First-principles data

ilmenite SnCdO3 by WC => volume 13 Å³/atom
tetragonal CoRuCaSi2 (I-4m2, no. 119) by LAK => volume 16 Å³/atom
orthorhombic CoFeGe4 (Cmmm, no. 65) by r2SCAN meta-GGA => volume 17 Å³/atom
hexagonal MgBaOPo (P6_3mc, no. 186) by DFT (PBEsol) => volume 28 Å³/atom
SrMgZn (P4/nmm) by r2SCAN meta-GGA => volume 28 Å³/atom
tetragonal MgKBN2 (I-4m2, no. 119) by DFT-LDA => volume 18 Å³/atom
monoclinic TaNb2HfC4 (P2/m, no. 10) by r2SCAN+SOC => volume 11 Å³/atom
Fr2AgBiBr3Cl3 (Fmm2) by PET-MAD-S 1.6 (machine-learned potential) => volume 34 Å³/atom